Calculated properties

NiAl (110) bonded to rock salt-structured NaCl (001) was studied in r2SCAN+rVV10 with HSE06 band edges, where its n-type Schottky barrier equals 3.60 eV.

NiGe (001) [Pnma] on top of BN (0001) [P6_3/mmc] was studied in r2SCAN+rVV10 with HSE06 band edges (remark: this method failed a lab check: a barrier's change between two metals on one substrate), where its n-type Schottky barrier equals 2.83 eV and its p-type Schottky barrier equals 2.69 eV.